{"compound": "manganese iron cobalt germanide (MnFe₅CoGe)", "space_group": "P2/m", "system": "biaxially strained by +2% in the (100) plane", "method": "HSE06 hybrid DFT", "DOS within ~0.4 eV of EF [states/eV per atom]": 0.392, "DOS spin polarization near EF [%]": -43.50, "largest atomic spin magnetic moment [μB]": 3.695}
{"compound": "molybdenum chromium ruthenium nitride (Mo₂CrRuN₄)", "space_group": "P-3m1", "system": "P-3m1 chemical order, 18% hetero-pairs", "method": "r²SCAN+rVV10", "DOS within ~0.4 eV of EF [states/eV per atom]": 0.669}
{"compound": "ordered VPtS₃Te₀.₅Se₀.₅", "space_group": "P1", "method": "DFT-LDA", "DOS within ~0.4 eV of EF [states/eV per atom]": 0.494, "DOS spin polarization near EF [%]": 47.40, "largest atomic spin magnetic moment [μB]": 1.088}
{"compound": "C₁₂H₁₂Br₄CuN₂", "space_group": "P-1", "system": "under 8 GPa pressure", "method": "rVV10", "DOS within ~0.4 eV of EF [states/eV per atom]": 0.075}
{"compound": "Pb₄Ge₇C₅", "space_group": "Pm", "system": "fixed Sn₄Ge₇C₅ cell", "method": "HSE06 hybrid DFT", "DOS within ~0.4 eV of EF [states/eV per atom]": 0.197}
{"compound": "V₂Co₄PtGeSi₄", "space_group": "I4mm", "method": "DFT (PBEsol)", "DOS within ~0.4 eV of EF [states/eV per atom]": 0.705, "DOS spin polarization near EF [%]": 6.02, "largest atomic spin magnetic moment [μB]": 0.360}
{"compound": "CuAuLi8", "space_group": "I41/a", "method": "HSE06 hybrid DFT", "DOS within ~0.4 eV of EF [states/eV per atom]": 0.321}
{"compound": "vanadium cobalt germanide (VCoGe)", "space_group": "Pnma", "method": "OFR2", "DOS within ~0.4 eV of EF [states/eV per atom]": 0.853}